Calculated properties

an extra Ru atom in amorphous CaMgSi2O6, charge +4, Fermi level at mid-gap, mean over cells' lowest sites | r2SCAN (remark: not checked against measurements; a learned potential made the glass) | solution energy with respect to elemental bulk Ru 6.13 eV | insertion energy relative to an isolated Ru atom -0.15 eV
Ta₄N₃ (space group I4/mmm), Al interstitial defect, vacancy-ordered rock-salt structure | PBEsol on r2SCAN geometries (remark: not checked against measurements) | Al defect formation energy (reference: elemental bulk Al) 5.76 eV
Ti₅Si₃ (space group P6₃/mcm), N interstitial defect, ground-state site, N–Ti coordination number 6, nitrogen uptake from NH₃ with H₂ evolution | r2SCAN+rVV10 on rescaled r2SCAN geometries (remark: not checked against measurements) | solution energy E_sol excluding zero-point energy -3.07 eV | heat of solution with the ZPE correction calculated in r2SCAN -3.51 eV
extra W atom in FSG dielectric (SiOF) (7% F), total charge +3, E_F halfway between the band edges, sample mean over cells with the metal at each cell's lowest-energy site | r2SCAN (remark: not checked against measurements; the glass is a bond-switching model) | solution energy with respect to elemental bulk W 10.03 eV | insertion energy relative to an isolated W atom 2.10 eV
ZrB₂ (space group P6/mmm), Zn-on-B substitution, element-rich limits at μ_i = μ_i(pure element) or where a vacancy formation energy reaches zero, other compounds neglected | PBEsol on r2SCAN geometries (remark: not checked against measurements; may not be converged with the cell's size) | solution energy of Zn under Zr-rich conditions, relative to bulk Zn 1.26 eV | solution energy of Zn under B-rich conditions, relative to bulk Zn 2.88 eV
non-crystalline GeS₂, one H2O molecule, site of lowest insertion energy in one supercell, nearest atom of the unperturbed glass 2.37 Å from its center, tightest contact O–Ge 2.00 Å | r2SCAN on r2SCAN+rVV10 geometries (remark: not checked against measurements; a learned potential made the glass; bonds of the glass change) | incorporation energy E_inc (free-gas reference, negative means bound) -0.42 eV
HfB₂ (space group P6/mmm), Cr-on-Hf substitution | optB86b-vdW on r2SCAN geometries (remark: not checked against measurements; may not be converged with the cell's size) | Cr impurity formation energy, referenced to bulk Cr and bulk Hf 3.30 eV
RuAl (space group Pm-3m), I at a vacancy trap on the Al sublattice, I with 8 Ru and 6 Al neighbors, including Al vacancy formation, chemical potentials from gaseous I2 for I and the pure element for Al | r2SCAN (remark: not checked against measurements) | solution energy E_sol excluding zero-point energy 3.46 eV | ZPE-corrected solution energy 3.49 eV
MoN (space group Pnma), interstitial Li | r2SCAN (remark: not checked against measurements; the perfect host can distort, which makes this less sure) | Li defect formation energy (reference: elemental bulk Li) 2.44 eV
interstitial Ag atom in amorphous SiOC with 9% C and no H, total charge -1, E_F halfway between the band edges, sample mean over cells with the metal at each cell's lowest-energy site | DD-PBE0 on r2SCAN geometries (remark: not checked against measurements; the glass is a bond-switching model) | insertion energy relative to an isolated Ag atom 0.73 eV
VN (space group P-6m2), Rh-on-N substitution | r2SCAN (remark: not checked against measurements; may not be converged with the cell's size) | heat of solution of rhodium (references: bulk Rh, N₂) 9.35 eV
an extra Ru atom in amorphous ZrSiO4, charge -1, Fermi level at mid-gap, mean over cells' lowest sites | r2SCAN+rVV10 on r2SCAN geometries (remark: not checked against measurements; a learned potential made the glass) | solution energy with respect to elemental bulk Ru 4.58 eV | insertion energy relative to an isolated Ru atom -2.09 eV
NiSi₂ (space group Fm-3m), Mo-on-Si substitution, element-rich limits at μ_i = μ_i(pure element) or where a vacancy formation energy reaches zero, other compounds neglected | optB86b-vdW on r2SCAN geometries (remark: not checked against measurements) | solution energy of Mo under Ni-rich conditions, relative to bulk Mo 0.68 eV | solution energy of Mo under Si-rich conditions, relative to bulk Mo 1.17 eV
TiSi₂ (space group Fddd), Be-on-Ti substitution | optB86b-vdW on r2SCAN geometries (remark: not checked against measurements) | Be impurity formation energy, referenced to bulk Be and bulk Ti 3.77 eV
Ru₂Al₃ (space group I4/mmm), Cu-on-Ru substitution, element-rich limits at μ_i = μ_i(pure element) or where a vacancy formation energy reaches zero, other compounds neglected | RPBE on r2SCAN geometries (remark: not checked against measurements) | solution energy of Cu under Ru-rich conditions, relative to bulk Cu 1.12 eV | solution energy of Cu under Al-rich conditions, relative to bulk Cu -0.56 eV
TiTaN₂ (space group I4₁/amd), Zn-on-Ta substitution, ordered phase of the alloy | optB86b-vdW on r2SCAN geometries (remark: not checked against measurements) | Zn impurity formation energy, referenced to bulk Zn and bulk Ta 2.30 eV